Calculations on lithium gallium selenide (LiGaSe2) in #122 with AMSET without the carriers' screening of phonons (r2SCAN's bands fitted to HSE06's, with spin-orbit coupling) yield a mobility of holes at 600 K by AMSET of 11 cm²/(V s), a peak power factor with holes at 600 K by AMSET of 8.3 μW/(cm K²), a Seebeck coefficient with 10¹⁹ holes per cm³ at 600 K by AMSET of 394 μV/K, a peak figure of merit with holes at 600 K for an assumed lattice of 0.34, a mobility of holes at 600 K by AMSET along the second-best axis of 10 cm²/(V s) and a rate at which polar phonons scatter holes in the pure crystal at 600 K of 183.9 per ps.